DFT results

Fe₃MnO₂₄P₆V₂ (space group P1, triclinic) by r2SCAN+U → E_VBM − E_VBM(opposite spin) 0.26 eV, width of the fully spin-polarized energy window above the CBM 0.07 eV
Cu2Ga (space group P-62m) by r2SCAN → interband ε2 at 3 eV 14, interband ε2 at 5 eV 6.8
InMnPd₄ (space group C2/m, monoclinic) by r2SCAN → logarithmic volume derivative of the magnetic moment 0.26, bulk modulus 150 GPa
Hg2TlBr (space group Cmcm) by r2SCAN+rVV10 → volume per atom 30 Å³/atom
Nb3W5 (space group Im-3m) by r2SCAN → absorption cross section per unit volume of a small sphere in water from 400 to 700 nm 12 μm²/μm³, absorption cross section per unit volume of a small sphere in water from 700 to 1350 nm 4.2 μm²/μm³
AuNa₂O₂Rb (space group Pnnm, orthorhombic) by HSE06 → calculated minimum direct band gap 3.49 eV, calculated electronic band gap Eg with SOC included 3.26 eV, calculated minimum direct band gap with spin-orbit coupling 3.26 eV
C₂H₁₅MgNO₁₁S (space group P1̄, triclinic) by r2SCAN+rVV10 → magnitude of the S quadrupole coupling constant 0.911 MHz, highest ν_NQR(S) 0.486 MHz
CaGa₂Pt₂Ti (space group P3̄m1, trigonal) by r2SCAN → reflectivity (450 nm) 53 %, reflectivity (550 nm) 53 %, reflectivity (633 nm) 50 %, reflectivity (650 nm) 51 %
NS₅Sc₆ (space group C2/m, monoclinic) by r2SCAN → principal component of the electric field gradient at the nitrogen site 0.13 ×10²¹ V/m², N-site field-gradient asymmetry parameter 0.31, magnitude of the N quadrupole coupling constant 0.065 MHz, highest ν_NQR(N) 0.054 MHz
CaCl₆NaRh (space group P3̄1c, trigonal) by r2SCAN+rVV10 shifted to the HSE06 gap → n∞ 1.87, electronic part of the relative permittivity (εel) 3.48, RI at 589 nm 1.92, long-wavelength Δn 0.004, optical birefringence at 589 nm 0.001, νd 20
C₁₀H₃Br₂Cl₂IN₂ (space group P1, triclinic) by r2SCAN+rVV10 → calculated minimum direct band gap with spin-orbit coupling 3.28 eV
ZrCoNiIn (space group F-43m) by r2SCAN → ⟨V_Bader⟩(Zr) 13.8 Å3, ⟨V_Bader⟩(Co) 15.2 Å3, ⟨V_Bader⟩(Ni) 15.7 Å3, ⟨V_Bader⟩(In) 17.9 Å3
Eu₂FHI₂ (space group P4̄m2, tetragonal) by r2SCAN+rVV10 shifted to the HSE06 gap → threshold energy for direct absorption of 1 per micrometer 3.08 eV, calculated absorption edge offset above Eg 0.12 eV, threshold energy for direct absorption of 10 per micrometer 3.43 eV, α_direct at λ = 589 nm 0.00 per μm, photovoltaic efficiency limit of a 0.5 μm film from direct optical transitions 3.6 %
BeCaHSb (space group P3m1, trigonal) by r2SCAN → formation energy from the elements -0.7 eV/atom
As₄VW (space group Cm, monoclinic) by r2SCAN → volume per atom 17 Å³/atom
DyNi2Ge2 (space group I4/mmm) by r2SCAN → volume per atom 16 Å³/atom
CrMoO₄ (space group Cmmm, orthorhombic) by HSE06 → calculated energy band gap 0.8 eV
Ca₃PSb (space group Pmmn, orthorhombic) by r2SCAN+rVV10 → C11 92.7 GPa, C12 21.1 GPa, C13 42.4 GPa, C22 80.2 GPa, C23 20.9 GPa, C33 72.9 GPa
Cl₃IMn (space group P2₁/c, monoclinic) by r2SCAN+U+rVV10 → formation energy from the elements -1.0 eV/atom
RbAu (space group Pm-3m) by r2SCAN → bulk-to-shear modulus ratio 1.75, speed of sound (longitudinal) 2.04 km s⁻¹, transverse elastic wave velocity vt 1.16 km s⁻¹, average acoustic velocity 1.29 km s⁻¹, Debye temperature 118 K, minimum lattice thermal conductivity 0.23 W/mK
LuCuZrS4 (space group Imma) by r2SCAN → ΔE_hull 0.0 meV/atom, E_coh 5.35 eV/atom, ρ 5.15 g/cc
C₆H₁₁N₃O₃ (space group P2₁, monoclinic) by r2SCAN+rVV10 shifted to the HSE06 gap → refractive index nc at 589 nm 1.59, n (E ∥ b, λ = 589 nm) 1.59, refractive index at 589 nm normal to the bc plane 1.61
CKN₅O₂ (space group P2₁/c, monoclinic) by r2SCAN → formation energy from the elements -0.1 eV/atom
Y2MnRu2 (space group Immm) by r2SCAN → C11 146 GPa, C12 96.9 GPa, C13 71.8 GPa, C22 174 GPa, C23 84.8 GPa, C33 139 GPa